Calculated properties

When Ba1 Cu1 O4 Ti1 (No. 107) (pressurized to 2 GPa) is calculated with MACE-MPA-0 (machine-learned potential), the V/N is 12.9 Å³/atom.

When HfTi3Si2Ge2 (Pm) (+2% uniaxial strain along [100]) is calculated with PW91, the density of states N(E) averaged over approximately E_F ± 0.2 eV is 0.310 states/eV per atom, the strain energy is 4.273 meV atom⁻¹ and the tension-positive uniaxial stress is 4.344 GPa.

We ran LAK on CdHg2ZnTe4 (Pmm2) and found that its directionally averaged hole effective mass (harmonic mean) is 0.101 m_0.

We ran r²SCAN+rVV10 on Co2PtPd (P4mm) (-2.4% biaxial strain in the (110) plane) and found that its magnetization M is 1.22 μB per atom.

We ran PBEsol on CaMgHfGe2 (Cmmm) (-2% biaxial strain in the (001) plane) and found that its distance from Ca to its farthest first-shell neighbor is 3.239 angstrom and its perpendicular strain ε_⊥ along the (001) normal is 1.464 %.

When Cd1 S1 Se4 (No. 31) is calculated with r²SCAN+rVV10, the calculated band gap is 0.84 eV.

We ran PBE+D3(BJ) on ordered Si0.5Ge0.5ZrO4 (No. 25) (pressurized to 1 GPa) and found that its m_e* is 0.35 m_0.

When beta-Sn3N4 (P63/m) (-3% biaxial strain in the (0001) plane) is calculated with SCAN, the calculated band gap is 0.65 eV. In experiments on unstrained Sn3N4 (γ, spinel, Fd-3m), the band gap is 1.55 eV.

We ran PBE on Au1 B2 C2 Li1 (No. 164) (lattice parameters set to LiAgB2C2 values) and found that its calculated band gap is 0.00 eV.

We ran SevenNet-0 (machine-learned potential) on Sr3CaHF7 (Amm2) and found that its lowest zone-center optical phonon frequency (negative if imaginary) is 82.71 cm^-1.

When Ge1 N4 Si2 (No. 6) (-0.8% strain applied along the [100] axis) is calculated with GFN1-xTB (tight binding), the V/N is 11.8 Å³/atom.

When In3GaP3Bi (Pmm2) is calculated with r²SCAN, the calculated band gap is 0.00 eV.

We ran r²SCAN+rVV10 on Bi2 Pt2 Sr1 Zr1 (No. 160) (+0.75% equibiaxial strain in (0001)) and found that its density of states N(E) averaged over approximately E_F ± 0.2 eV is 0.090 states/eV per atom.

We ran r²SCAN on Zr5Al2C3 (R-3m) (+1% biaxial strain in the (0001) plane, other dimensions held) and found that its density of states N(E) averaged over approximately E_F ± 0.2 eV is 0.247 states/eV per atom.

We ran PBE on Ba3B2N4 (P212121) (remark: doubtful) and found that its directionally averaged hole effective mass (harmonic mean) is 3.973 m_0.

When Al1 Gd1 Rh1 (No. 62) is calculated with PBE+U, the largest local magnetic moment (spin contribution) is 6.930 Bohr magnetons.

When Au1 Ga1 O2 (No. 99) is calculated with rev-vdW-DF2, the V/N is 13.2 Å³/atom.

We ran PBE+SOC on HfZrCN (P3m1) (remark: doubtful: it includes the strain energy of another functional's geometry) and found that its formation energy is -1.22 eV atom⁻¹.

When ordered GaTe0.25Se0.25S0.5 (No. 42) is calculated with PET-OMAD-S (machine-learned potential), the V/N is 22.6 Å³/atom.

When ordered Ge0.5Si0.5O2 (No. 69) (pressurized to 12 GPa) is calculated with PBE, the m_e* is 0.57 m_0.

We ran GLLB-SC on As1 Nb1 O4 (No. 33) (under uniaxial strain of +2.4% in the [001] direction, other dimensions fixed) and found that its m_e* is 2.43 m_0.

We ran PBE on Bi2 Ga1 Tl1 (No. 156) (remark: doubtful) and found that its average band velocity magnitude at E_F is 3.240 10⁵ m/s.

When Al2PAs (R3m) is calculated with PBEsol, the isotropic aggregate V_S is 3.723 km/s and the elastic Debye temperature θ_D is 442.7 K.

We ran HSE06@PBE on AIS (No. 140) and found that its calculated direct band gap is 1.248 eV. When AgInS2 (chalcopyrite, I-42d) is measured, the band gap is 1.9 eV (direct, at unspecified low temperature, electroreflectance).